A surface Ti atom (bonded to 9 Ti, and to 2 C and 2 O of the adsorbate; 0.3 Å above the adsorbate-free surface's top heavy atom) beside reacted Mo(CO)6 (split into C4MoO4 (on Ti), C (on Ti), O (on Ti) and CO (on Ti)) on bare Ti(0001) (coverage 0.84 per nm²) was studied in r2SCAN+rVV10 (remark: other products may be lower), where its shortest Ti–Ti bond equals 2.75 Å, its longest Ti-Ti bond distance equals 3.23 Å, its shortest Ti–C bond length to the adsorbate equals 2.04 Å, its max. Ti-C bond length (substrate-adsorbate) equals 2.05 Å, its shortest Ti–O bond length to the adsorbate equals 2.06 Å and its max. Ti-O bond length (substrate-adsorbate) equals 2.12 Å.